1. 2×1-reconstructed (100) face of silicon with each row consisting of identically oriented NH2–Si–Si–H dimers, band of the Si-N stretch of NH2 bonded to Si (mixed with the motion of the slab's own bonds; 4 modes per cell), 1.2 nm² surface cell: rev-vdW-DF2 mean harmonic wavenumber weighted by IR intensity 788 1/cm